At the transition-state theory on rev-vdW-DF2 with r²SCAN+rVV10's prefactor level, a single Zn adatom on bare α-Al2O3(0001) (remark: the same calculation in r2SCAN+rVV10 missed its lab check on barriers; only a scale, as the barrier is under 3 kT) shows an adatom hop rate per path along the easy diffusion direction at 250 °C of 2.3e+11 s⁻¹ and an adatom hop rate per path along the easy diffusion direction at 400 °C of 4.2e+11 s⁻¹. According to HSE06, a lutetium–tantalum defect pair (Lu_{Hf}–Ta_{Hf}) in m-HfO2 (charge -1, spin 1/2, about C1 symmetry, nucleus: Hf with 7 O at 2.01 to 2.27 Å, 3.39 Å from the atom with the most spin) has a spin density integrated over the atom's Voronoi cell of 0.010 electrons and an integrated d spin density inside the atomic PAW sphere of 0.009 electrons. At the r²SCAN level, an O atom (bonded to 1 In, 1 Ga and 1 Zn; 3.85 Å from the defect) at interstitial H (charge +1; as a hydroxyl; nearest metals In at 2.6 Å, Zn at 2.7 Å, In at 2.8 Å, Zn at 2.9 Å and In at 3.0 Å) in a-InGaZnO (In:Ga:Zn = 1:2:1) (remark: such values missed their lab check; a learned potential made the glass) shows an oxygen-17 quadrupolar coupling C_Q of 4.57 MHz and an electric field gradient asymmetry parameter of 0.41. At the HSE06 level, La on Zr's site next to Y on Zr's site in HfZrO4 [Pc] (polar orthorhombic phase, Hf and Zr in alternate (001) planes, charge -1, spin 1/2, about C1 symmetry, nucleus: Zr with 7 O at 2.05 to 2.21 Å, 3.11 Å from the atom with the most spin) (remark: this charge is never the stable one; the isotropic part lacks core polarization) shows a b(⁹¹Zr) (axial hf coupling, A∥ = a + 2b) of 0.16 MHz. At the rev-vdW-DF2 level, Al(acac)(CH₃)₂ on the Pt(111) surface (acac: acetylacetonate) (remark: a bond is so stretched that an adsorbate may be little more than its pieces; some starts fell apart, so it may be short-lived) shows a change in zero-point energy upon adsorption of 0 eV, a Bader charge on the adsorbate (net) of 0.78 e, a work function change upon adsorption at one adsorbate per 1.69 nm² of -0.94 eV and a highest adsorbate normal-mode frequency (harmonic approximation) of 3062 1/cm. At the r²SCAN+rVV10 level, the reaction O-AlMeCl* + H → O-AlCl* + CH4 (ligand's removal by a hydrogen atom; following O-H* + AlMe2Cl → O-AlMeCl* + CH4; the grafted Al is bonded to one O and one OH of the surface) on OH-terminated α-cristobalite SiO2(101) with 4.9 OH nm⁻² as single silanols (1.63 nm² cell) (remark: charges from the smooth valence density) shows a net Bader charge of the reacting Al at the TS of 2.21 e, a net Bader charge of the reacting C at the TS of -0.64 e and a net Bader charge of the reacting H at the TS of -0.09 e. According to r²SCAN, As-on-Si substitution at the tetragonal-MoSi2(110)/Ru(0001) coincidence interface (substituting on the most compressed Si site, one solute atom per 1.24 nm², matched at 7:19 surface cells, rotated by 4.2°, Ru strained by 1.6% and 1.3%) (remark: not checked against measurements; an idealized interface, with no sites tried inside the Ru) has a solute binding energy relative to a substitutional site in bulk MoSi2, negative if bound of 0.04 eV. At the B3LYP-D4/C-PCM level, the first transition state in the aqueous cleavage of the Si-O bond of Si(CH3)F2-OSiH3 (a cluster model of a low-k organosilicate) by HF with H3O⁺ (3 further explicit waters, etchant at 1 mol/L, its parts already together, associative path; at this point: Si-F forms and H transfer) shows a r(Si–O_leaving) of 1.653 Å, a magnitude of the imaginary frequency ν‡ of 232 1/cm, a forming Si–F bond distance of 2.185 Å and a bond angle between the attacking and departing groups of 82 deg. At the r²SCAN+rVV10 level, the reaction Si-H + NH3 → Si-NH2 + H2 of one molecule with one Si-H bond in hydrogenated amorphous silicon (a-Si:H) containing 10% hydrogen (H12Si108 supercell) (at one 1.5 Å bond picked as typical, with the attacked Si bonded to H at 1.50, Si at 2.30, Si at 2.32 and Si at 2.32 Å, and the leaving H to 1 Si) (remark: a learned potential made the glass; some cells of the glass have a lower form) shows a ZPVE correction to the reaction energy (free molecule and guest-free glass as reactants, by-product released to the gas phase) of -0.17 eV. At the LAK on r²SCAN geometries level, an O atom (bonded to 4 In; 3.18 Å from the defect) at an O vacancy holding one H (charge +1; as H on metal; the missing O was bonded to 3 In; nearest metals In at 1.9 Å, In at 2.0 Å, In at 2.1 Å, In at 3.6 Å and In at 3.7 Å) in amorphous indium zinc oxide with an atomic In:Zn ratio of 5:1 (remark: such values missed their lab check; a learned potential made the glass; the sign means little, as η is near 1) shows an oxygen-17 quadrupolar coupling C_Q of -1.75 MHz. At the HSE06 level, a germanium–tantalum defect pair (Ge_{Zr}–Ta_{Zr}) in m-ZrO2 (charge 0, spin 1/2, about C1 symmetry, nucleus: Ge with 3 O at 1.84 to 1.86 Å, part of the defect and with the most spin) (remark: this charge is never the stable one; the isotropic part lacks core polarization) shows a ⁷³Ge hyperfine principal value A_1 (ordered by increasing magnitude) of -1049 MHz, a ⁷³Ge principal hyperfine coupling constant of intermediate magnitude of -1049 MHz and a principal component of A(⁷³Ge) with the largest absolute value of -1096 MHz. At the RPBE at r²SCAN's lattice level, a beryllium–vacancy defect pair (Be_{Al}–V_{As}) in cubic AlAs (charge 0, C3v symmetry, local vibrational mode: the highest of 2, 2-fold degenerate) shows a harmonic frequency calculated in the 64-atom host supercell with one k-point of 579 1/cm. According to r²SCAN, a copper–tin defect pair (Cu_{Ga}–Sn_{Ga}) in zinc-blende GaAs (in its lowest form at each charge) has a defect relaxation volume for q = 0 of 5.9 Å^3, a min. slope of formation energy vs. (001) biaxial tensile strain across orientational variants of the defect, charge 0 of -66 meV/%, a maximum dE_f/dε over defect orientations for biaxial tensile strain in the (001) plane, charge state 0 of -3 meV/%, a strain sensitivity of the defect formation energy under [110] uniaxial tensile stress, signed minimum over orientations (q = 0) of -38 meV/% and a strain derivative of the defect formation energy for uniaxial stress along [110] (tensile strain positive), charge state 0, maximum over defect orientations of 26 meV/%. At the LAK ΔSCF on r²SCAN geometries level, an O atom (neighbours Ga at 1.82 Å (which has 4 O), Ga at 1.86 Å (4 O), Ga at 1.95 Å (6 O); 3.97 Å from the defect) at interstitial H (charge -1; as H on metal; nearest metals Ga at 1.5 Å, Ga at 2.5 Å, Ga at 2.8 Å, Ga at 3.2 Å and Ga at 3.4 Å) in non-crystalline Ga2O3 (remark: not checked against measurements; a learned potential made the glass; usually not the lowest form at this charge; without the cell's charged background, about 0.2 eV higher per unit of positive charge) shows a ΔBE(O 1s) relative to the O mean in the defect-free film of -0.57 eV. According to r²SCAN on HSE06 geometries, a magnesium–scandium defect pair (Mg_{Si}–Sc_{Si}) in 4H-SiC (4H polytype, charge -1, spin 1, on the hexagonal site of Si and the quasi-cubic site of Si, about C1 symmetry, nucleus: Si with 4 C at 1.80 to 1.89 Å, 1.8 Å from the atom with the most spin) (remark: the ground state is unsure; the isotropic part lacks core polarization) has an isotropic HFCC of ²⁹Si of 13.4 MHz and an anisotropic ²⁹Si hyperfine constant b (A∥ = a + 2b) of 0.24 MHz. According to rev-vdW-DF2, one adsorbed Re atom on the bare (10-10) surface of AlN (unreacted with the surface) (remark: the same calculation in r2SCAN+rVV10 missed its lab check) has an adsorption energy relative to the isolated gas-phase atom (positive = exothermic) of 2.89 eV.